Computed values

| crystal | space group | system | functional | remark | result |
|---|---|---|---|---|---|
| ferroelectric orthorhombic HfO2 | - | Mg substituting for Hf neighboring the H interstitial (Mg_Hf–H_i) | DFT-HSE06 | the host may rearrange around Mg_Hf–H_i(+2); a lower state of Mg_Hf–H_i(+2) may be missing; the host may rearrange around Mg_Hf(+1) | binding energy (positive if they attract) (Mg_Hf(+1) + H_i(+1) → Mg_Hf–H_i(+2)) 0.41 eV |
| monoclinic ZrO2 | P21/c | Sr on Zr's site next to Sr on Zr's site | PBE0 | the host may rearrange around Sr_Zr–Sr_Zr(-2); the host may rearrange around Sr_Zr(0) | binding energy (positive if they attract) (Sr_Zr(-2) + Sr_Zr(0) → Sr_Zr–Sr_Zr(-2)) 1.06 eV |
| bixbyite In2O3 | Ia-3 | C on O's site next to Ge on In's site | DFT-HSE06 | the host may rearrange around C_O–Ge_In(+7); C_O–Ge_In(+7) may not be converged; C_O(+6) may not be converged | binding energy (positive if they attract) (C_O(+6) + Ge_In(+1) → C_O–Ge_In(+7)) -1.33 eV |
| HfZrO4 | Pc | Sr on Hf's site next to Sr on Hf's site, an ordered alloy | DFT-r2SCAN | the host may rearrange around Sr_Hf–Sr_Hf(0) | binding energy (positive if they attract) (Sr_Hf(0) + Sr_Hf(0) → Sr_Hf–Sr_Hf(0)) 0.68 eV |
| diamond cubic Si | Fd-3m, No. 227 | Ga on a lattice site neighboring the Mn interstitial (Ga_Si–Mn_i) | DFT-r2SCAN | - | binding energy (positive if they attract) (Ga_Si(-1) + Mn_i(+2) → Ga_Si–Mn_i(+1)) 1.06 eV; binding energy (positive if they attract) (Ga_Si(-1) + Mn_i(+1) → Ga_Si–Mn_i(0)) 0.62 eV |
| alpha-quartz SiO2 | P3221, No. 154 | N substituting for O neighboring the F interstitial (N_O–F_i) | DFT-HSE06 | N_O–F_i can rearrange into a lower defect; F_i(+1) can rearrange into a lower defect; F_i can rearrange into a lower defect | binding energy (positive if they attract) (Fermi level at the valence band's top) 2.18 eV |
| hexagonal La2O3 | P-3m1 | N on O's site next to Y on La's site | PBE0 | - | binding energy (positive if they attract) (N_O(0) + Y_La(0) → N_O–Y_La(0)) 0.05 eV; binding energy (positive if they attract) (N_O(-1) + Y_La(0) → N_O–Y_La(-1)) 0.00 eV |
| β-Ga2O3 | C2/m | Fe on Ga's site next to Sn on Ga's site | DFT-r2SCAN | - | binding energy (positive if they attract) (Fe_Ga(0) + Sn_Ga(+1) → Fe_Ga–Sn_Ga(+1)) 0.04 eV; binding energy (positive if they attract) (Fe_Ga(-1) + Sn_Ga(+1) → Fe_Ga–Sn_Ga(0)) 0.44 eV |
| theta-Al2O3 | - | N substituting for O neighboring the H interstitial (N_O–H_i) | DFT-HSE06 | - | binding energy (positive if they attract) (Fermi level at the valence band's top) -1.27 eV; binding energy (positive if they attract) (Fermi level at mid-gap) 2.14 eV; binding energy (positive if they attract) (Fermi level at the conduction band's bottom) -0.78 eV; binding energy (positive if they attract) (between neutral defects) 4.90 eV |
| wurtzite GaN | P63mc, No. 186 | In substituting for Ga neighboring Mn substituting for Ga (In_Ga–Mn_Ga) | DFT-r2SCAN | - | binding energy (positive if they attract) (In_Ga(0) + Mn_Ga(+2) → In_Ga–Mn_Ga(+2)) 0.12 eV; binding energy (positive if they attract) (In_Ga(0) + Mn_Ga(+1) → In_Ga–Mn_Ga(+1)) 0.12 eV; binding energy (positive if they attract) (In_Ga(0) + Mn_Ga(0) → In_Ga–Mn_Ga(0)) 0.13 eV; binding energy (positive if they attract) (In_Ga(0) + Mn_Ga(-1) → In_Ga–Mn_Ga(-1)) -0.02 eV |
| 4H-SiC | P63mc, No. 186 | C-on-Si antisite defect neighboring Mg substituting for Si (C_Si–Mg_Si) | DFT-HSE06 | - | binding energy (positive if they attract) (Fermi level at the valence band's top) 0.46 eV; binding energy (positive if they attract) (Fermi level at mid-gap) 0.07 eV; binding energy (positive if they attract) (Fermi level at the conduction band's bottom) 0.07 eV; binding energy (positive if they attract) (between neutral defects) 0.46 eV |
| β-Si3N4 | - | Al substituting for Si neighboring the O interstitial (Al_Si–O_i) | DFT-r2SCAN | the host may rearrange around Al_Si–O_i(-3); the host may rearrange around O_i(-2) | binding energy (positive if they attract) (Al_Si(-1) + O_i(-2) → Al_Si–O_i(-3)) -0.59 eV |
| monoclinic ZnGaInO4 | P2/m, No. 10 | N substituting for O neighboring an O vacancy defect (N_O–v_O), alloy with ordered site occupancy | PBE0 | N_O–v_O(+6) may not be converged; N_O(+4) may not be converged | binding energy (positive if they attract) (N_O(+4) + v_O(+2) → N_O–v_O(+6)) -1.68 eV |